Calculations on a single Ru adatom on bare InAs(110) with r²SCAN+rVV10 (remark: the adatom is metastable, as it's lower once it enters or rearranges the surface; functionals disagree on its spin) yield a closest As separation at the energetically most favourable adsorption site of 2.27 Å, an elevation above the unadsorbed surface's outermost atom at the energetically lowest site of 1.00 Å, an atoms-in-molecules (AIM) charge at the lowest-energy site of -0.15 e and a Hirshfeld spin moment (absolute value) of the adsorbed atom at its global-minimum adsorption site of 1.66 μ_B.